DFT results

optB86b-vdW predicts that rhombohedral Pb2SiAs (space group R-3m, #166) has an atomic volume of 28 A^3/atom.